DFT results

- orthorhombic BiBa4I5 [Immm]: r²SCAN+rVV10 (remark: doubtful: the differences between the cells may be largely numerical noise or rounding) calculated bandgap energy 1.50 eV
- monoclinic Sn2AgNi3Sb [Cm], (100) plane strained biaxially by +3%: HSE06 calculated bandgap energy 0.00 eV